HSE06 on r²SCAN geometries gives an O atom (bonded to 3 In and 1 Ga; 3.05 Å from the defect) at an O vacancy (charge 0; the missing O was bonded to 1 In, 1 Ga and 2 Zn; nearest metals Zn at 1.7 Å, Ga at 1.8 Å, Zn at 2.3 Å, In at 2.4 Å and Zn at 2.9 Å) in a-InGaZnO4 (cooling rate 3 K/ps) (remark: such values missed their lab check; a learned potential made the glass) a C_Q(¹⁷O) of -1.94 MHz.
optB88-vdW//r²SCAN+rVV10 predicts that the reaction CHO2* + H2 → HCOOH + H* at a full inhibitor layer of HCOOH (bound by HCOOH + OH* → CHO2* + H2O; 4.1 per nm²) on OH-terminated amorphous SiO2 (4.1 OH nm⁻²) (surface cell area 1.45 nm²) (remark: r2SCAN+rVV10 missed its lab check on layers' densities and losses; one patch of a glass that a learned potential made; the slab has a lower form) has an activation energy from the adsorbed state of 1.26 eV, a transition-state energy referenced to the reactants at infinite separation of 1.13 eV, a reaction energy from the separated reactants to the adsorbed products of 0.41 eV, a reaction energy from the separated reactants to the separated products of 0.99 eV and a by-product desorption energy of 0.57 eV.
harmonic transition-state theory on rev-vdW-DF2 predicts that the reaction CH3C(CH3)CHC(CH3)CH3* → Hdmpd* + H* on Ru(10-15) (Hdmpd: 2,4-dimethyl-1,3-pentadiene) (remark: this method missed its lab check on barriers) has a log10 of the forward rate constant in s⁻¹ at 200 °C of 12.3, a log10 of the forward rate constant in s⁻¹ at 300 °C of 12.4, a log10 of the forward rate constant in s⁻¹ at 400 °C of 12.4 and a log10 k_b (s⁻¹ per site, unit coverages) at 300 °C of 5.8.
r²SCAN+rVV10 predicts that a gain peak (mostly the C-C stretch of CH bonded to two C and Ru; the lower in wavenumber of 2 such) in the infrared difference spectrum (after less before, reacting groups only, field normal to the surface, 20 cm-1 line width) of the step Si-H* + RuCp2 → Si-Ru(C5H5)* + CpH on Si(100)-(2×1):H with one H bonded to each Si of every dimer (1.2 nm² surface cell) (remark: not checked against measurements; this method's intensities are noisy on Si and Ge, and weak ones by twofold or more; the product may have lower forms) has an increase in I_IR per cell, reported as one line of the same peak amplitude of 2.6 km/mol.
RPBE at r²SCAN's lattice gives Si replacing Hf adjacent to Ti replacing Hf (Si_Hf–Ti_Hf) in m-hafnium(IV) oxide (charge 0, C1 symmetry, local vibrational mode: the highest of 2, mainly a stretch of O-Si) (remark: its lab check passed, but had no case like this) a harmonic wavenumber ν̃ of 905 1/cm.
DFT-PBEsol predicts that a single adatom of Cu on Mo(110) with one quarter of its top-layer sites taken by Co (remark: not checked against measurements; the added element's arrangement is assumed) has an activation energy for adatom hopping along the easiest direction of 0.567 eV and an E_a (exchange mechanism, adatom with surface atom) of 1.173 eV.